RbLuSe2 in R-3m, at 600 K
functional: r²SCAN+rVV10
phonon frequency at 50% of cumulative κ_lat (grain size 100 nm): 55 cm^-1
phonon frequency at 90% of cumulative κ_lat (grain size 100 nm): 108 cm^-1

wurtzite-stannite Cu2GeHgS4, conduction electrons
functional: r²SCAN+SOC
remark: The undoped crystal's own electrons and holes change the coefficient by 10 μV/K or more up to 10¹⁸ per cm³ at 600 K and up to 10¹⁹ at 900 K, and the second set's often at heavier doping and lower temperature too. Those values hang on the gap, and on giving electrons and holes the same relaxation time. r2SCAN usually makes a gap too narrow. HSE06 gives these bands a gap of 1.18 eV
thermopower S with 1e+18 carriers/cm³ at 900 K: -175 μV K⁻¹
thermopower S with 1e+19 carriers/cm³ at 900 K: -174 μV K⁻¹
thermopower S with 1e+20 carriers/cm³ at 900 K: -83 μV K⁻¹

Cu2GaSeS2 in Cc
functional: r²SCAN
minimum Cu–S interatomic distance: 2.26 Å
minimum Ga–S interatomic distance: 2.27 Å
minimum Ga–Se interatomic distance: 2.43 Å

Ba3MnNb2O9 in P-3m1, at 600 K
functional: r²SCAN+U
lattice thermal conductivity: 2.1 W m⁻¹ K⁻¹
isotopically pure lattice thermal conductivity: 2.1 W m⁻¹ K⁻¹
lattice thermal conductivity including grain-boundary scattering (100 nm grains): 1.9 W m⁻¹ K⁻¹
lattice thermal diffusivity α_L: 0.77 mm²/s
C_V per unit volume: 2.79 MJ/(m³ K)
heat-capacity-weighted mean anharmonic linewidth relative to frequency (%): 6.8